Simulation summary

RPBE//rev-vdW-DF2 run on the reaction RhH(CO)4* → Rh(CO)4* + H* on Rh(111) precovered with 6.0 CO per nm², 1.01 nm² cell (remark: the layer rearranges into a higher form than its reference, and a lower one may exist; any barrier to entering the layer is left out) finished: Ea,app (from the gas-phase reactant) = -0.80 eV
rev-vdW-DF2 run on the reaction MoH2Cp2* → MoH2(Cp)* + (Cp)* on Mo(110) precovered with 11.4 NH per nm², 1.75 nm² cell (remark: this method missed its lab check on clean surfaces' barriers) finished: Ea,app (from the gas-phase reactant) = 1.05 eV